First-principles data

With BEEF-vdW against the same mixture relaxed again, we obtain for SrAl4O7 (C2/c) (compare: mixture) an energy in BEEF-vdW above the mixture of its competing phases of -15 meV per atom.
Calculations on Y2Pt2In (P4/mbm) (compare: mixture) with BEEF-vdW against the same mixture relaxed again yield an energy in BEEF-vdW above the mixture of its competing phases of 7 meV per atom.
Calculations on CrB-type NiB (compare: mixture) with BEEF-vdW against the same mixture relaxed again yield an energy in BEEF-vdW above the mixture of its competing phases of 4 meV per atom.
Calculations on LiTiCoSn (F-43m) (compare: mixture) with BEEF-vdW against the same mixture relaxed again yield an energy in BEEF-vdW above the mixture of its competing phases of -18 meV per atom.
Calculations on TaZn2Al (P4/mmm) (compare: mixture) with BEEF-vdW against the same mixture relaxed again yield an energy in BEEF-vdW above the mixture of its competing phases of 39 meV per atom.
With BEEF-vdW against the same mixture relaxed again, we obtain for Ag2BeSiS4 (I-4) (compare: mixture) an energy in BEEF-vdW above the mixture of its competing phases of 14 meV per atom.